## Pb₄SnSe₃Te₂ (I4mm), biaxial ε_∥ = +1%, (001) plane
TASK results
theoretical smallest direct gap: 1.142 eV